Computed values

formula  case  method  integrated spin magnetization in the atom's Voronoi volume [electrons]
anatase titania  defect pair of an Y dopant on a Ti site and an Y dopant on a Ti site, charge -1, spin 1/2, about C1 symmetry, nucleus: O with 3 Ti at 1.91 to 1.99 Å, 2.6 Å from the atom with the most spin  r2SCAN on HSE06 geometries  0.056